| formula | symmetry | case | method | result |
|---|---|---|---|---|
| Al$_3$Pd$_7$ | C2/m, no. 12 | - | MEAM (force field) | incompressibility 171 GPa |
| WGa$_3$Sc$_3$O$_{12}$ | R3, no. 146 | keeping the Sc$_3$In$_3$WO$_{12}$ lattice | MN12-SX | theoretical band gap 4.9 eV |
| Sn$_2$PbBaO$_6$ | Amm2, no. 38 | - | GGA-PBEsol | incompressibility 137 GPa |
| Ga2Al4P3As3 | P3m1 | - | MACE-MPA-0 (machine-learned potential) | incompressibility 84 GPa |
| CmPt$_2$ | Fd-3m, no. 227 | +1% axial strain along [111] at fixed cross-section | r²SCAN | total magnetic moment per atom 2.4 μB/atom |
| Eu$_4$Sb$_2$O | I4/mmm, no. 139 | biaxially strained by +2.4% in the (001) plane | HSE | maximum local spin moment 6.734 μB |
| Co$_4$FeCr$_3$ | P2/m, no. 10 | - | RPA@r2SCAN | configurational energy (Fmm2 ordering taken as zero) 6.021 meV atom⁻¹ |
| Sc$_4$AsTeSe$_3$ | P1, no. 1 | chemically ordered, P1 | HISS | DOS within ~0.4 eV of E$_F$ 0.271 states/eV per atom |